GaNiTa4 in I422 by r²SCAN → colour parameter L* 76, a* coordinate in CIELAB color space 2, color parameter b* 1, C* 3
SnAu2Mg2 in P4/mbm by r²SCAN → λ at the reflectance dip 630 nm, dip reflectivity R_dip 75 %
Ga2Au2MgCa in P-3m1 by r²SCAN → density of electronic states at εF 0.34 per eV per atom
Ba4Se3Br in I4/mmm by r2SCAN+rVV10 → heat of formation -2.3 eV atom⁻¹